We ran DFT (r2SCAN) on the Ru(101̄4) GB with O_i at site 1 and O_i at site 3 and found that its excess volume is 0.665 angstrom and its specific resistance AR is 0.786 fΩ m².
When oxygen adsorbed on a single atomic layer of aluminum over iridium on rhodium (111) is calculated with the mean of r2SCAN and BEEF-vdW, the ΔE_ads(O, θ = 1/4 ML) is -4.86 eV, the differential O adsorption energy from 1/4 to 1/2 ML is -4.75 eV, the adsorption energy of oxygen on increasing the coverage from 1/2 to 1 ML is -4.89 eV, the ΔΦ at 1/4 ML is 0.27 eV, the wavenumber of the perpendicular mode of adsorbed O at 1/4 ML is 483 cm^-1 and the swap energy of the two topmost layers of the oxygen-covered surface is 1.3 eV per atom.
We ran r2SCAN (VASP, on a learned potential's structure, cutoff ev: 450, mesh ang: 32) on a Σ5 (310) boundary in iridium containing a substitutional sulfur impurity at the expanded site and found that its segregation energy per defect is -2.22 eV.
We ran HSE06 (our DFT code, on a learned potential's structure, mesh ang: 24) on the Ru (213̄0) grain boundary (structure 2) with C at interstitial site 1 and found that its segregation energy per defect is -1.55 eV.
We ran PET-MAD (a learned potential) on a Σ19(331) boundary in copper with sulfur occupying both interstice 1 and the spacious substitutional site and found that its segregation energy per defect is -0.23 eV and its excess volume is 2.82 angstrom.
When the Si¹⁺–Si¹⁺–O pathway for silicon migration (entry 61, Si–Si distance of 2.31 Å and Si–O–Si angle of 150°) in model A of the interface between (110) silicon and SiO₂ strained by -0.1% is calculated with PET-MAD (a learned potential), the form. energy w.r.t. the atom in c-Si is 4.43 eV and the final-state energy relative to the initial state of the hop is -2.24 eV.
When the Sn dopant occupying Si site 2 in plane 1 of an amorphous Co₀.₅₀Si₀.₅₀ contact to Si (3 Co and 4 Si nearest neighbors, sample 1) is calculated with DFT (r2SCAN), the volume expansion caused by the dopant is 4.91 Å3, the E_res after dopant removal is 0.00059 eV and the magnitude of the residual volume change ΔV_res after dopant removal is 0.15 Å3.
When the Cu Σ13(510) GB (configuration 2) is calculated with r2SCAN (VASP, on a learned potential's structure, cutoff ev: 450, mesh ang: 45), the specific grain-boundary energy is 1.064 J/m².